Computed values

At the PBEsol level, Mn$_5$As (Cmmm) (remark: doubtful; without LO-TO splitting) shows an ω$_{max}$(Γ) of 306 cm^-1. At the PBEsol+D4+SOC level, Cd$_3$STe$_2$ (Imm2) (remark: without LO-TO splitting) shows an ω$_{max}$(Γ) of 273 cm^-1. At the r²SCAN level, NiCu$_2$Sn (P4/mmm) (remark: without LO-TO splitting) shows an ω$_{max}$(Γ) of 225 cm^-1. At the PBEsol level, K$_2$CaSn$_2$S$_4$ (C2/m) ((100)-plane biaxial strain: +2.4%) (remark: without LO-TO splitting) shows an ω$_{max}$(Γ) of 310 cm^-1.